Q: What does r²SCAN+U give for Mg₂FeMoO₆ (P1)?
A: The magnetization M is 0.00 μ_B/atom.

Q: What does r²SCAN give for CsKSi₂ (C2/c)?
A: The atomic volume is 36.8 Å³/atom.

Task: estimate the PBE result for Pd₃Ga (I4/mmm).
Answer: density 10.70 g cm⁻³, energy relative to the most stable decomposition products 36 meV per atom, atomization energy per atom 3.90 eV per atom and D(EF) 0.42 per eV per atom

Q: What does r²SCAN give for RbPb₂Lu₄Te₃ (R3̄m)?
A: The magnetization M is 0.00 μ_B/atom.

Task: estimate the r²SCAN result for NaTaN2 (R-3m).
Answer: density 8.10 g cm⁻³ and atomization energy per atom 5.77 eV per atom

Q: What does r²SCAN give for InGa₃Te₆ (Cm)?
A: The density is 4.72 g cm⁻³, the energy relative to the most stable decomposition products is 17 meV per atom and the atomization energy per atom is 2.85 eV per atom.

Task: estimate the r²SCAN result for Nb₂Ni₂In (P4₂/mnm) (non-spin-polarized).
Answer: density 9.08 g cm⁻³, atomization energy per atom 5.17 eV per atom and D(EF) 0.581 per eV per atom

Q: What does PBE give for Na₂Au₃In (R3̄m)?
A: The ΔEf is -0.34 eV per atom.